Simulation summary

S2 Se1 Sn1 Te1 Zr1 [P3m1, trigonal], 1/1 superlattice by DFT-LDA -> formation energy -0.89 eV atom⁻¹
Ge2 Pd1 Pt1 [Pmn2<sub>1</sub>, orthorhombic] by r2SCAN+rVV10 -> calculated band gap 0.00 eV
CdNiO2 [P3m1] by optB88-vdW -> net magnetic moment μ 0.50 μB/atom
B2 caesium iodide by DFT-LDA -> direction-averaged hole mass m<sub>h</sub> (harmonic mean) 0.855 mₑ
Hf2 Zn1 [I4/mmm, tetragonal] by DFT (PBEsol) -> DOS near E<sub>F</sub> (about ±0.4 eV) 0.743 states/eV per atom
Ge2 Ni1 Pt1 [Pmc2<sub>1</sub>, orthorhombic] by DFT (PBEsol) (remark: doubtful: it includes the strain energy of another functional's geometry) -> formation energy -0.42 eV atom⁻¹
Ti5Nb [Cm] by PET-OMAD-S (machine-learned potential) -> V/N 16.8 Å^3/atom
Al1 Co4 Fe2 Zn1 [P4/mmm, tetragonal], 2/2 superlattice by DFT (PBEsol) -> V/N 11.1 Å^3/atom
Li2TaNbO6 [R3], 2 + 2 superlattice by DFT (PBEsol) (remark: doubtful) -> m<sub>e</sub>* 1.21 mₑ
Bi2 Mn1 Te4, free-standing 2D crystal by PBE+D3(BJ) -> VBM depth below vacuum 4.67 eV
common salt (NaCl) by DFT (PBEsol) -> direction-averaged hole mass m<sub>h</sub> (harmonic mean) 1.242 mₑ
LaLuGeI2, sheet, two layers, turned 180°, I over Ge by PET-OMAD-S+D3(BJ) (machine-learned potential) -> bilayer E<sub>bind</sub> per unit area 0.418 J m⁻²
gallium monoselenide (GaSe), free-standing 2D crystal by DFT (r2SCAN) -> CBM depth below vacuum 3.62 eV
moly disulfide (MoS<sub>2</sub>), free-standing 2D crystal, bilayer, 180° twist, S on top of Mo by HSEsol -> calculated direct gap E<sub>g</sub>,dir 2.367 eV
Ge1 Hf1 [P6<sub>3</sub>/mmc, hexagonal] by DFT (r2SCAN) -> V/N 20.7 Å^3/atom
C8 Hf1 Ti1 Y2 [Pmmm, orthorhombic], 1/1 superlattice by DFT (PBE) (remark: doubtful: it includes the strain energy of another functional's geometry) -> formation energy 0.18 eV atom⁻¹
Hg2 Nb3 Zr3 [R32, rhombohedral], 1/1 superlattice by DFT-LDA (remark: doubtful) -> DOS near E<sub>F</sub> (about ±0.4 eV) 0.999 states/eV per atom
CoNiCu [Imm2] by DFT (PBEsol) -> a-axis lattice constant 2.459 Å, unit-cell edge length b 3.520 Å, c-axis lattice parameter 7.412 Å, density ρ 9.378 g/cm³, average nearest-neighbor distance 2.450 Å, mean Co–neighbor distance (12 nearest neighbors) 2.471 Å
In1 Sb1 Se1 Te2, free-standing 2D crystal, bilayer, parallel stacking, Te over Te by MACE-MPA-0+D3(BJ) (machine-learned potential) -> bilayer E<sub>bind</sub> per unit area 0.268 J m⁻²
ferrite (elemental iron) by DFT (PBE) -> net magnetic moment μ 2.17 μB/atom [lab value: saturation moment per atom 2.2 μB (bcc)]
HfZrCl8 [P2], 1 + 1 superlattice by MACE-MPA-0+D3(BJ) (machine-learned potential) -> modulus of rigidity (Hill average) 7.34 GPa, modulus of elasticity (Hill average) 18.65 GPa, maximum zone-centre vibrational frequency of the computational cell 388.2 cm-1, Poisson's ratio (Voigt–Reuss–Hill average) 0.271
Mo1 Se1 Te1 [P6<sub>3</sub>mc, hexagonal] by r2SCAN+rVV10 -> direction-averaged hole mass m<sub>h</sub> (harmonic mean) 1.096 mₑ
BaPbHfSnO6 [P4/mmm], 2 + 2 superlattice by DFT (r2SCAN) -> V/N 14.0 Å^3/atom
Si4 Ta1 Ti1 [F222, orthorhombic] by PET-OMAD-S (machine-learned potential) -> formation energy -0.63 eV atom⁻¹